* Sc1 Si1 Te3 in R-3, rhombohedral: HSE06+D3 average volume per atom 28.2 A^3/atom
* La1 Li1 S2 in R-3m, rhombohedral: r²SCAN average volume per atom 23.2 A^3/atom
* vacancy-ordered double perovskite Cs2RhCl6: r²SCAN+rVV10 average volume per atom 28.6 A^3/atom
* K1 Mn1 O2 in Pmc21, orthorhombic: r²SCAN+U average volume per atom 13.8 A^3/atom